Nb$_{2}$MoVS$_{8}$ (niobium molybdenum vanadium sulfide) in Pmm2, orthorhombic by HSE06+D3(BJ) (remark: doubtful: it includes the strain energy of another functional's geometry) -> formation energy -1.17 eV per atom
K$_{2}$AuAgTe$_{2}$ (potassium gold silver telluride) in C2/m, monoclinic by PET-OMat-S (machine-learned potential) (remark: without LO-TO splitting) -> top zone-centre optical mode 210 1/cm
Y$_{2}$TeS in R$\bar{3}$m, rhombohedral by DFT-PBEsol -> density of states within about 0.2 eV of the Fermi energy 0.363 states/eV per atom, average band velocity magnitude at E$_{F}$ 3.863 10⁵ m/s
Mo$_{4}$GeC$_{2}$P in P$\bar{6}$m2, hexagonal by DFT-PBEsol (remark: doubtful: two programs disagree under PBEsol) -> 589 nm extinction coefficient 3.787
LaCo$_{2}$Zn$_{2}$ intermetallic in I4/mmm, tetragonal by LAK -> density of states within about 0.2 eV of the Fermi energy 0.690 states/eV per atom
Ti4CrMoFe2 in P4/mmm by PET-OMat-S (machine-learned potential) -> formation energy -0.19 eV per atom
RbMnS$_{2}$ (rubidium manganese sulfide) in I$\bar{4}$m2, tetragonal by DFT (LDA) (remark: not the ground state) -> density of states within about 0.2 eV of the Fermi energy 0.907 states/eV per atom, average band velocity magnitude at E$_{F}$ 2.647 10⁵ m/s, largest local magnetic moment (spin contribution) 0.000 μ_B
KTaSe$_{2}$ (potassium tantalum selenide) in P6$_{3}$/mmc, hexagonal by optB88-vdW -> m$_{h}$* (harmonic average over directions) 0.537 mₑ, arithmetic mean of the Voigt and Reuss shear moduli 41.05 GPa, Hill Young's modulus E$_{H}$ 101.4 GPa, C$_{11}$ 117.9 GPa, C$_{12}$ 39.43 GPa